Calculated properties

Crystal  Theory  Remark  0 K thermochemical threshold energy [eV]
the gas-phase dissociative ionization e⁻ + MoClI → MoI + Cl⁺ + 2 e⁻  CCSD(T)//ωB97X-D3(BJ)  not checked against measurements  16.72
the gas-phase dissociative ionization e⁻ + Hf(OiPr) → Hf⁺ + OiPr + 2 e⁻  ωB97M-V//ωB97X-D3(BJ)  not checked against measurements; spin-contaminated; an atom's spin-orbit lowering may be too small  11.71